Computed values

crystal & case & method & remark & result \\
\hline
Ca in place of Zn at the 180° domain wall on (21-30) in wurtzite ZnO & an IDB* with a kink every 2½ cells, whose step moves those kinks, charge 0, one defect per 89 Å² of wall & r2SCAN+rVV10 & not checked against measurements & binding energy to the wall (positive if they attract) 0.107 eV; size of its energy difference between the two domains 0.000 eV \\
Ce-doped 180° (010) domain wall (Ce on the Hf site) in the polar orthorhombic Pca2_1 phase of Hf$_{0.5}$Zr$_{0.5}$O$_{2}$ & tetragonal pattern continued through the wall, zero offset of the polar layers, cation order of alternating c planes, one defect (q = 0) per 53 Å² of wall, located at (0, 0, 0) in the cell of the nonpolar parent & PBEsol on r2SCAN+rVV10 geometries & not checked against measurements; the wall slides freely from some places & binding energy to the wall (positive if they attract) 0.266 eV \\